formula, symmetry, case, theory, remark, energy relative to the Ccce structure [meV/atom]
eta-AuSn4, Ccce, started as Aea2, LAK, doubtful: it includes the strain energy of another functional's geometry, 0.070